Calculated properties

We ran r2SCAN meta-GGA on BaGaF5 [No. 15] and found that its electron mass (at 6° from c) is 0.54 m_e, its electron mass (at 6° from the normal to the bc plane) is 0.60 m_e and its electron mass (along b) is 0.63 m_e.

When C12H18N2O2 [No. 14] is calculated with r²SCAN+rVV10, the electron mass (at 3° from the normal to the bc plane) is 8.1 m_e, the electron mass (along b) is 19 m_e and the electron mass (at 3° from c) is 20 m_e.

We ran r2SCAN meta-GGA on LiPaSeS2 [No. 11] and found that its electron mass (along b) is 4.8 m_e, its electron mass (along c) is 7.0 m_e and its electron mass (normal to the bc plane) is 38 m_e.

When Cu3Nb2O8 [No. 2] is calculated with r2SCAN meta-GGA, the electron mass (at 24° from the normal to the bc plane) is 1.5 m_e, the electron mass (at 29° from the normal to the ac plane) is 3.1 m_e and the electron mass (at 26° from c) is 33 m_e.